Computed values

amorphous InGaZnO$_{4}$ with a low mass density of 5.24 g cm⁻³, Zn atom (bonded to 4 O at 1.88 to 2.05 Å), defect-free, quenched sample 2 / r²SCAN with semicore states (remark: such values missed their lab check; a learned potential made the glass) / ⁶⁷Zn quadrupole coupling constant (C_Q) -27.8 MHz